Simulation summary

We ran SevenNet-l3i5 (machine-learned potential) on Mg4SSe2Te in C222 (chemically ordered, C222) and found that its heat of formation is -1.18 eV atom⁻¹.

When YZn4Ga in Cmmm is calculated with PBEsol, the heat of formation is -0.32 eV atom⁻¹.

We ran r²SCAN on Rb2Zn3Cd5P2As4 in Fmm2 and found that its heat of formation is -0.32 eV atom⁻¹.

When BiAsSe3 in P21/m is calculated with r²SCAN, the heat of formation is -0.21 eV atom⁻¹.